First-principles data

[rev-vdW-DF2] bare TiN(100), ordered monolayer of the amine C18H39N (R-NH2 → RNH2*, R = octadecyl), 3.2 molecules per nm², 2 per cell (remark: this kind of calculation missed its lab check; such tilts were far too large): mean tilt of the tails from the surface normal = 56.5 degrees
[HSE06 on r²SCAN+rVV10 geometries] polar orthorhombic (Pca21) ZrO2 with La on 3.12% of the cation sites and F on 1.56% of the anion sites, zero pressure, single Zr31LaO63F SQS realization, uniform (no nucleation or domain walls) switching through the tetragonal phase (remark: not checked against measurements): switching barrier = 38.0 meV per formula unit
[r²SCAN+rVV10//rev-vdW-DF2] BCl3_ads on molybdenum (111) (remark: the same calculation in rev-vdW-DF2 missed its lab check on binding energies): harmonic free energy of adsorption at 10 Pa (200 °C) = -1.69 eV, harmonic free energy of adsorption at 10 Pa (300 °C) = -1.44 eV, harmonic free energy of adsorption at 10 Pa (400 °C) = -1.21 eV
[rev-vdW-DF2] OH-covered monoclinic HfO2(-111) (2.3 terminal OH nm⁻², 2.3 bridging OH nm⁻²), band of the bend of OH bonded to two Hf (the higher in wavenumber of 2 such; one mode per cell) at the reacting site before the step O-H* + ZnEt2 → O-ZnEt* + C2H6, 1.3 nm² surface cell (remark: not checked against measurements): infrared intensity (per cell, field normal to the surface) = 0.2 km/mol
[LAK on r²SCAN geometries] amorphous gallium-zinc oxide (5:1 Ga:Zn), O atom (neighbours Ga at 1.84 Å (which has 4 O), Ga at 1.91 Å (4 O), Zn at 2.15 Å (4 O); 1.6 Å from the defect) at an O vacancy (charge +1; the missing O was bonded to 3 Ga; nearest metals Ga at 1.6 Å, Ga at 2.0 Å, Ga at 2.1 Å, Zn at 3.1 Å and Ga at 3.1 Å) (remark: a learned potential made the glass; this form is never the stable one in HSE06): net s spin on the atom (in its PAW sphere) = 0.006 electrons, net p spin on the atom (in its PAW sphere) = 0.051 electrons
[ωB97M-V//r²SCAN+rVV10] step-and-terrace 4H-SiC(0001) surface, H-covered, with a step height of one bilayer, reaction SiHCl(g) + H* → SiH2Cl* (insertion in a surface bond) at a surface C atom at a step's edge, 2.62 nm² supercell (remark: not checked against measurements): adsorption energy before reaction (negative if bound) = -0.56 eV, reaction energy (from the separated reactants to the product) = -1.84 eV
[LAK on r²SCAN geometries] amorphous InGaZnO4 (cooled at 3 K/ps), Zn atom (bonded to 4 O; 2.67 Å from the defect) at an O vacancy holding one H (charge +1; as H on metal; the missing O was bonded to 2 Ga and 1 Zn; nearest metals Ga at 1.8 Å, Ga at 2.0 Å, Zn at 2.7 Å, Zn at 2.9 Å and Zn at 3.2 Å) (remark: such values missed their lab check; a learned potential made the glass): quadrupole coupling C_Q of ⁶⁷Zn = 31.6 MHz
[DFT (r2SCAN)] Zn+Mo co-substituted ZrO2 with the tetragonal P42/nmc structure (cation-site fractions: 3.12% Zn, 3.12% Mo), σ = 0, single SQS configuration, Zr30ZnMoO64 (remark: not checked against measurements): mean optical permittivity = 5.11
[TASK on r²SCAN geometries] SiGe (F-43m) with Ga on 1.56% of the Ge sites (3.7×10²⁰ cm⁻³), ordered alloy, periodic array of neutral dopants, at the undoped r2SCAN lattice, no spin-orbit coupling (remark: the same calculation in HSE06 missed its lab check): optical effective mass (undoped host with as many holes in rigid bands) = 0.273 m_e, unscreened plasma energy (undoped host with as many holes in rigid bands) = 1.36 eV
[PBEsol ΔSCF on r²SCAN+rVV10 geometries] (111) surface of iridium with 25% of its fcc hollows occupied by oxygen in a 2×2 superstructure, C atom (in C6H15O3Si; bonded to 3 H and C; 5.3 Å above the adsorbate-free surface's top heavy atom; one of 2 alike) of reacted Si(OEt)4 (split into C6H15O3Si (on Ir and O) and C2H5O (on Ir)), adsorption density 0.98 nm⁻² (remark: not checked against measurements; other products may be lower; the hole is probably overscreened in this small cell; a charge-transfer final state, so the main line may lie higher): core-level C 1s binding-energy shift (relative to C bonded to 3 H and C in gaseous Si(OEt)4, after adding the adsorbate-free surface's work function) = 0.64 eV
[scalar-relativistic ωB97M-V] single gas-phase pair of neutral Ne and Ni atoms, most stable electronic state found, E = 0 for the dissociated atoms (remark: not checked against measurements): interaction energy (1.6 Å apart) = 2.298 eV, interaction energy (1.8 Å apart) = 1.009 eV, interaction energy (2 Å apart) = 0.486 eV, interaction energy (2.2 Å apart) = 0.267 eV, interaction energy (2.4 Å apart) = 0.166 eV, interaction energy (2.6 Å apart) = 0.112 eV
[optB88-vdW//rev-vdW-DF2] reaction Ni(EtCp)* → Ni* + (EtCp)* on Ni-terminated δ-Ni2Si(100) (axes b < a < c) (remark: this method puts whole depositions too far uphill): reaction energy (each species adsorbed separately) = 0.22 eV
[DFT (r2SCAN)] AlN (aluminum nitride), B_{Al}–O_{N} complex, charge +1, Cs symmetry, local vibrational mode: the highest of 2: isotope shift of the harmonic wavenumber (¹⁰B in place of ¹¹B at the defect's B) = 27.6 cm-1
[transition-state theory on rev-vdW-DF2//r²SCAN+rVV10] amorphous Al2O3 with 7.2 OH/nm², reaction [C6H6N]* + Mo(C6H6)2 → [C6H6N]Mo(C6H6)* + C6H6 at a full inhibitor layer of aniline (bound by aniline + OH* → C6H6N* + H2O; 4.5 per nm²), 1.11 nm² slab cell, gas phase at 10 Pa (remark: not checked against measurements; a higher saddle may lie on the way; a structure isn't fully relaxed; from a constrained structure, not a true saddle; one patch of a glass that a learned potential made; the slab has a lower form; with estimated vibrations): log10 of the reaction probability per collision (250 °C) = -52.6
[PBEsol ΔSCF on r²SCAN+rVV10 geometries] hydroxylated MgO(111) surface with 13.1 bridging OH groups per nm², surface Mg atom (bonded to 5 O; 1.1 Å below the adsorbate-free surface's top heavy atom; one of 2 alike) beside intact adsorbed SiCl4, adsorption density 1.09 nm⁻² (remark: its lab check passed, but had no case like this; its calibration, in a metal, may not carry over; a bond of the surface opens): core-level Mg 2p3/2 binding energy (from the vacuum level of the adsorbate-free surface, calibrated to one measured line) = 51.65 eV
[PBE0-D3(BJ)//ωB97X-D3(BJ)] loss of Cl⁻ from SiCl2Br2 on gas-phase electron attachment to leave neutral SiClBr2 (remark: not checked against measurements): thermochemical threshold energy at 0 K = 0.91 eV